Compound, Space group, System, Theory, Remark, Result
indium gallium zinc oxide, P2/m, "Hf-vacancy pair (Hf_In–Va_Zn), Ga and Zn ordered in rows, charge 0, spin 1/2, on the In site with 6 O at a mean 2.19 Å, about C1 symmetry, nucleus: O with 1 Ga at 1.89 Å and 1 Zn at 1.99 Å, with the most spin", r2SCAN on HSE06 geometries, this charge is never the stable one; in a test radical the isotropic part was over 25% off the all-electron value, a_iso(¹⁷O) -92.8 MHz; anisotropic part b of the ¹⁷O hyperfine interaction (A∥ = a_iso + 2b) -116 MHz
monoclinic hafnium dioxide, -, "interstitial W, charge -1, spin 1/2, about C1 symmetry, nucleus: O with 1 W at 2.11 Å and 3 Hf at 2.11 to 2.17 Å, 2.11 Å from the atom with the most spin", PBEsol on HSE06 geometries, -, a_iso(¹⁷O) -1.51 MHz; anisotropic part b of the ¹⁷O hyperfine interaction (A∥ = a_iso + 2b) -6.45 MHz; ¹⁷O CQ -2.29 MHz; ∫(ρ↑ − ρ↓) dV over the atom's Voronoi cell 0.055 electrons
low quartz (silicon dioxide), -, "P-O pair (P_Si–Oᵢ), charge 0, spin 1/2, about C2 symmetry, nucleus: O with 1 P at 1.57 Å, part of the defect and with the most spin", DD-PBE0 on HSE06 geometries, -, a_iso(¹⁷O) -52.2 MHz; anisotropic part b of the ¹⁷O hyperfine interaction (A∥ = a_iso + 2b) -135 MHz; ¹⁷O CQ -11.5 MHz; ∫(ρ↑ − ρ↓) dV over the atom's Voronoi cell 0.846 electrons
Si2N2O, Cmc21, "O on N's site, charge 0, spin 1/2, about C1 symmetry, nucleus: O with 2 Si at 1.62 to 1.63 Å, 4.4 Å from the atom with the most spin", HSE, this charge is never the stable one, a_iso(¹⁷O) -4.87 MHz; anisotropic part b of the ¹⁷O hyperfine interaction (A∥ = a_iso + 2b) -0.79 MHz; ¹⁷O CQ -5.52 MHz; η 0.06; ∫(ρ↑ − ρ↓) dV over the atom's Voronoi cell 0.005 electrons; s-projected spin magnetization within the atom's PAW sphere 0.001 electrons